Q: What does ωB97M-V//ωB97X-D3(BJ) give for the gas-phase ligand exchange MoO2(acac)2 + SiH2Cl2 → MoO2(acac)Cl + SiH2ClOC(CH3)(CHC(CH3)(O)) (acac: acetylacetonate) (remark: not checked against measurements; part of the path wasn't followed, so the barrier may be higher)?
A: The activation enthalpy at 298 K (from separated reactants, singlet path) is 80.1 kJ/mol.

Task: estimate the PBE0-D3(BJ)//ωB97X-D3(BJ) result for the gas-phase abstraction Rh(MeCp)(chd) + O → Rh(cyclo[CH2CHCHCHCHCH])(MeCp) + OH (chd: 1,3-cyclohexadiene) (remark: the same calculation in ωB97M-V missed its lab check on activation energies; the saddle lies below the separated products).
Answer: activation enthalpy at 298 K (from separated reactants, triplet path) -161.9 kJ/mol

Task: estimate the PBE0-D3(BJ)//ωB97X-D3(BJ) (ωB97X-V for some structures) result for the gas-phase addition pathway from MoOCl3 + Si2H6 to Mo(SiH3O)(SiH3)Cl3 (remark: not checked against measurements).
Answer: activation enthalpy at 298 K (from separated reactants, doublet path) 65.2 kJ/mol

Q: What does CCSD(T)//ωB97X-D3(BJ) give for the protolytic elimination of CH4 from Sn(CH3)3(OH) + H2O to form Sn(CH3)2(OH)2 in the gas phase (remark: the same calculation in ωB97M-V missed its lab check on activation energies; its basis overbinds saddles with such heavy atoms, so the barrier is probably too low)?
A: The activation enthalpy at 298 K (from separated reactants, singlet path) is 127.8 kJ/mol.